DFT results

Q: What does MACE-MPA-0 (machine-learned potential) give for Ti2FeCoO6 (R3, no. 146)?
A: The energy of mixing from TiFeO3 and TiCoO3 in the R-3 structure is 5.629 meV/atom.